An N atom (bonded to 3 Si, and to Zr of the surface) of intact adsorbed trisilylamine on OH-terminated m-ZrO2(-111) (4.5 bridging OH nm⁻²) (coverage 0.75 per nm²) was studied in r²SCAN+rVV10, where its shortest N–Si bond length equals 1.75 Å, its d_max(N–Si) equals 1.92 Å, its r(N_ads–Zr_surf) equals 2.50 Å and its z − z(top heavy atom of the adsorbate-free surface) equals 1.0 Å.

Within r²SCAN+rVV10, a surface N atom (bonded to 2 Si, and to Si of the adsorbate; 0.2 Å below the adsorbate-free surface's top heavy atom) beside reacted SiH2I2 (split into H2ISi (on N and Si) and I (on Si)) on clean β-Si3N4(0001) surface (coverage 0.67 per nm²) (remark: the surface is metastable, as it has a lower form; other products may be lower) is found to have a shortest N–Si bond length of 1.74 Å, a d_max(N–Si) of 1.76 Å and a distance from surface N to the bonded Si atom of the adsorbate of 1.72 Å.